Calculated properties

crystal; space group; case; theory; remark; result
RbNaSe; No. 129; neutral Na-on-Rb antisite, 24 atoms/cell; WC; -; "calculated widest gap near the Fermi level 1.775 eV; calculated gap between filled and empty levels 1.775 eV"
SrTaNO2; Pmc21; -; MACE-MPA-0 (machine-learned potential); -; bulk modulus 143 GPa
FeSb2O6; No. 136; -; HISS; -; largest spin moment on one atom 3.602 μB
Ni3AgSn3 (010); No. 8; 4.1 Å slab; r2SCAN; -; surface energy 1.04 J/m²
KSrBi; No. 194; -; r2SCAN; -; calculated smallest direct gap 0.295 eV
Pb3Sn3S4Se2; No. 156; -; r2SCAN; -; "calculated widest gap near the Fermi level 0.324 eV; calculated gap between filled and empty levels 0.324 eV"
Sc3AuIn2; No. 123; Zn on the In site, site fraction 1/8; PBEsol; -; density of states within about 0.4 eV of the Fermi level 0.835 states/eV per atom
CoNiCu6 (11-20); No. 160; 6.2 Å slab; EAM (force field); -; surface energy 1.83 J/m²
CsYbS2 (11-20); No. 166; 7.9 Å slab; PET-OMat-S (machine-learned potential); -; surface energy 0.41 J/m²
Pd3Se; No. 63; -; BLYP; -; density of states within about 0.2 eV of the Fermi level 0.385 states/eV per atom
InNiSb (110); No. 216; 6.6 Å slab; HSE06; doubtful: it includes the strain energy of another functional's geometry; surface energy 0.73 J/m²
NpCu2Ge2 (100); No. 139; 6.0 Å slab; PBEsol; -; work function 4.10 eV
K5H4F (100); No. 71; 5.9 Å slab; HSE06; -; "distance between the film's outermost nuclei 3.837 Å; shortest distance between two atoms 2.576 Å"
TiNb2 (001); No. 63; 9.5 Å slab; SevenNet-0 (machine-learned potential); -; surface energy 2.08 J/m²
Hf4Zr2S3; No. 2; -; HSE06; -; "density of states within about 0.4 eV of the Fermi level 0.249 states/eV per atom; energy of mixing from Zr2S and Hf2S in the P-3m1 structure 0.467 meV/atom"
Hf2Ni3Cu4 (001); No. 12; 12.0 Å slab; SevenNet-l3i5 (machine-learned potential); -; surface energy 1.53 J/m²
K2IrO4; No. 12; neutral missing Ir atom, 28 atoms/cell; r²SCAN+D3(BJ)-ATM; -; "density of states within about 0.4 eV of the Fermi level 0.353 states/eV per atom; spin polarisation near the Fermi level 62.67 %; net spin moment of the cell 0.982 μB"
HfFe5; No. 216; neutral Hf-on-Fe antisite (16-fold site), 24 atoms/cell; PBEsol+DMFT; -; "largest lasting moment of a d shell in the paramagnet 2.421 μB; largest instantaneous moment of a d shell 2.698 μB"
MgHgBeS3 (11-20); No. 156; 3.9 Å slab; HSE06@PBE; -; calculated smallest direct gap 3.492 eV
InGa3Al2N6; No. 25; C on the N site (site 2 of 4), site fraction 1/12; LDA; -; "calculated widest gap near the Fermi level 1.358 eV; calculated gap between filled and empty levels 0.000 eV"
Ag14GaSn; No. 38; neutral missing Ag atom (site 2 of 7), 32 atoms/cell; PBEsol; -; density of states within about 0.4 eV of the Fermi level 0.299 states/eV per atom
SnGe2 (001); No. 141; film thickness: 4.5 Å, termination: H; r²SCAN+D3(BJ)+SOC; -; electron affinity 2.81 eV
ZrTi2Se6; No. 12; -; r²SCAN+D3(BJ); -; density of states within about 0.2 eV of the Fermi level 0.125 states/eV per atom
BaMgO2 (010); No. 62; 8.7 Å slab; HSE06; -; electron affinity 1.23 eV